Computed values

Task: estimate the r2SCAN meta-GGA result for Eu2ZnVO2Se2 [P3m1].
Answer: largest local spin moment inside an integration sphere 6.60 Bohr magnetons

Q: What does r2SCAN meta-GGA give for Zr4Au3 [I4/mmm]?
A: The calculated Eg is 0.0 eV.

Q: What does r2SCAN+rVV10 give for Ba2InO [Cmcm] (remark: elastically unstable)?
A: The stiffness coefficient c44 is 24.6 GPa, the stiffness coefficient c55 is 28.0 GPa and the stiffness coefficient c66 is -3.4 GPa.

Task: estimate the r2SCAN+rVV10 result for SnSeS [P63mc].
Answer: stiffness coefficient c11 123 GPa, stiffness coefficient c12 33.6 GPa, stiffness coefficient c13 12.2 GPa, stiffness coefficient c33 28.2 GPa and stiffness coefficient c44 10.3 GPa